DFT results

Y₃ScO₆ in No. 146 (+1.6% uniaxial strain along [0001], other dimensions held) was studied in PBEsol, where its strain energy per atom equals 2.001 meV/atom and its tension-positive uniaxial stress equals 2.959 GPa.
Within PBEsol, Ir4Rh4Zn4Al3Ge in P-42m is found to have a volume per atom of 13.3 Å^3/atom.
TiWCSi in No. 160 (-1.2% biaxial strain in the (0001) plane) was studied in rSCAN, where its DOS within ~0.2 eV of E_F equals 0.742 states/eV per atom and its average band velocity magnitude at E_F equals 3.952 10⁵ m/s.
Sr2AuP in R3m was studied in r2SCAN+D4, where its formation energy equals -0.98 eV/atom.
VNi₅ in No. 216 (on the lattice of TaNi5) was studied in PBEsol, where its DOS within ~0.2 eV of E_F equals 0.886 states/eV per atom.
Within rev-vdW-DF2, ordered Sr₅N₂Se₀.₅S₁.₅ in No. 1 is found to have a m_h* (harmonic average over directions) of 1.974 m_0.
BeZnSn2As4 in I-4 was studied in PET-MAD-S 1.6 (machine-learned potential), where its volume per atom equals 23.8 Å^3/atom.
Within r²SCAN, Ti₈Co₇Ir in No. 139 (at 8 GPa) is found to have a magnetization M of 0.44 Bohr magnetons per atom.
Within rev-vdW-DF2, Sr₂NiO₂Br₂ in No. 139 (spins alternating (001) planes) is found to have a unit cell dimension a of 3.907 Å, a c of 17.95 Å, a crystal density of 5.160 g/cm3 and a ⟨d_NN⟩ of 2.474 Å.
Within SevenNet-0 (machine-learned potential), MgBeCd₄Se₆ in No. 156 is found to have a formation energy of -0.69 eV/atom.
Within PBEsol, Eu₄MgIn₃ in No. 166 is found to have a volume per atom of 29.1 Å^3/atom.
Within PET-MAD-S 1.6+D3(BJ) (machine-learned potential), Cu₄Cd₂HfSnS₈ in No. 38 (-1.6% uniaxial strain along [100]) is found to have a volume per atom of 20.6 Å^3/atom.
Within HSE06, bismuth trioxide (Bi₂O₃) in No. 114 is found to have a computed electronic band gap of 2.82 eV. As measured, Bi2O3 (P-421c) has a band gap of 2.58 eV (β, tetragonal).
Sc₂NiC₄ in No. 72 was studied in BEEF-vdW (remark: doubtful: it includes the strain energy of another functional's geometry), where its formation energy equals -0.32 eV/atom.
MoCo₂Al in No. 225 (spins up-up-down-down) was studied in PBEsol, where its magnetization M equals 0.00 Bohr magnetons per atom.
HfTiZr2Se2Te6 in P1 was studied in r2SCAN+D3(BJ)-ATM, where its DOS within ~0.4 eV of E_F equals 0.271 states/eV per atom.